{"compound": "gas-phase protolysis WH2Cp2 + CH3CH2OH → WH2(CH3CH2O)Cp + CpH", "method": "transition-state theory with Eckart tunneling on PBE0-D3(BJ)//ωB97X-D3(BJ)", "remark": "the same calculation in ωB97M-V missed its lab check on rates; part of the path wasn't followed, so the barrier may be higher", "log10 of the high-pressure-limit rate constant (cm³ molecule⁻¹ s⁻¹) at 100 °C": -34.3, "log10 of the high-pressure-limit rate constant (cm³ molecule⁻¹ s⁻¹) at 200 °C": -30.3, "log10 of the high-pressure-limit rate constant (cm³ molecule⁻¹ s⁻¹) at 300 °C": -27.6, "log10 of the high-pressure-limit rate constant (cm³ molecule⁻¹ s⁻¹) at 400 °C": -25.8}
{"compound": "α-cristobalite SiO2(101) terminated by 4.9 non-geminal single silanol groups per nm²", "system": "reaction O-AlEt2* + OH → O-AlEt(OH)* + Et (ligand's substitution by a radical; following O-H* + AlEt3 → O-AlEt2* + C2H6; the grafted Al is bonded to one O and one OH of the surface), periodic surface cell, 1.63 nm²", "method": "HSE06-D3(BJ)//r2SCAN+rVV10", "remark": "not checked against measurements; the surface has already gained unpaired spins", "forward reaction barrier from the adsorbed state [eV]": 0.07}
{"compound": "Si-I", "system": "substitutional cadmium, overall spin moment 3 μB when the defect charge is +1, 2 μB when it is 0", "method": "HISS", "remark": "the spin is unsure; such values missed their lab check", "classical (Franck-Condon) emission energy for radiative electron capture at charge +1 [eV]": 0.94, "vertical photoionization energy for electron emission from charge state 0 [eV]": 1.26, "vertical emission energy for radiative hole capture at charge state 0 [eV]": 0.16, "vertical hole photoionization energy of the defect in charge state +1 [eV]": 0.47}
{"compound": "gas-phase dissociation CuCl(py) → Cu(py) + Cl", "system": "py: pyridine", "method": "CCSD(T)//ωB97X-D3(BJ)", "remark": "not checked against measurements", "bond dissociation energy at 0 K [eV]": 5.13}
{"compound": "Si2H6* dissociation to SiH3SiH2* + H* on Cl/Mo(321) with 7.2 Cl atoms/nm²", "system": "cell cross-section 1.11 nm^2", "method": "RPBE//rev-vdW-DF2", "remark": "the layer rearranges into a higher form than its reference, and a lower one may exist; an adsorbed state may be short-lived; it may split as it lands; the reactant is unbound in this method, so this means little", "activation energy from the adsorbed reactant [eV]": 0.05}
{"compound": "Si4O5N2 on Si(001)", "system": "Si dangling bond (backed by three Si, a centre of the Pb family) near the interface, 0.9 Å into the Si from interface 1, total charge 0, reaction: Si• + HF → Si-F + H", "method": "HISS", "remark": "one path at one site in one model; an end point may not be fully relaxed; not checked against measurements", "ΔE_rxn (separated reactants → separated products) [eV]": 0.74}
{"compound": "N vacancy near the interface of SiO2 on Si3N4 (model 2)", "system": "distance to interface 2 = 4.9 Å, in a-Si3N4, Si coordination number 3", "method": "TASK", "remark": "one site in one model; a metastable level in HSE06; the glass itself may hold the carrier; not converged with the cell's size; the same calculation in HSE06 missed its lab check", "E(-1/-2) − E_V, with E_V of amorphous Si3N4 [eV]": 3.93}
{"compound": "O vacancy occupied by a single H atom in amorphous In-Ga-Mg-O (In:Ga:Mg = 1:1:1)", "method": "r²SCAN", "remark": "a learned potential made the glass; not checked against measurements", "reaction energy per H for filling the vacancy with H from H2(g), standard deviation over sites (q = 0 empty, q = +1 filled, E_F at CBM) [eV]": 0.45, "reaction energy per H for filling the vacancy with H from H2(g), standard deviation over sites (q = +2 empty, q = +1 filled, E_F at CBM) [eV]": 0.48}
{"compound": "a single Nb adatom at a B step (with a triangular microfacet) of Ru(0001)", "method": "transition-state theory on RPBE with PBEsol's prefactor", "remark": "the same calculation in r2SCAN+rVV10 missed its lab check on barriers; the prefactor is assumed, and may be tenfold off", "Γ_ex per path for step descent at 25 °C [s⁻¹]": 22000, "Γ_ex per path for step descent at 100 °C [s⁻¹]": 930000, "Γ_ex per path for step descent at 250 °C [s⁻¹]": 6.8e+07, "Γ_ex per path for step descent at 400 °C [s⁻¹]": 7.4e+08}
{"compound": "Si2CN4", "space_group": "Aea2", "system": "carbon-site titanium", "method": "r²SCAN", "nearest-neighbour Ti–N distance, charge state -4 [Å]": 1.80, "distance of the Ti atom from the lattice site, charge -4 [Å]": 1.28}
{"compound": "polar Pca2_1 HfO2(001) slab between the Ti faces of two TiN(111) electrodes shorted together", "system": "8 cation planes thick, rock-salt TiN strained to fit the film, abrupt single-domain model, polarization counted from cubic fluorite, with 1/2 O added and 1/2 H added for each outermost cation at its top interface", "method": "RPBE on r2SCAN+rVV10 geometries", "remark": "not checked against measurements", "difference in average electron barrier height of the two interfaces (polarization up minus down) [eV]": -0.06, "energy difference between the two polarisation directions (upward minus downward) [J m⁻²]": -0.29}
{"compound": "amorphous Ga-Zn-O with Ga:Zn = 1:2", "system": "Zn atom (bonded to 4 O; to 5 O without the defect; 2.64 Å from the defect) at interstitial H (charge -1; as a hydroxyl; nearest metals Zn at 2.5 Å, Ga at 2.5 Å, Zn at 2.6 Å, Zn at 2.7 Å and Zn at 3.0 Å)", "method": "HSE06 on r2SCAN geometries", "remark": "such values missed their lab check; a learned potential made the glass; metals trap two of the electrons, and in HSE06 such forms are almost never as stable as charge +1; includes a lasting rearrangement of the glass", "⁶⁷Zn quadrupolar coupling constant C_Q [MHz]": 38.7}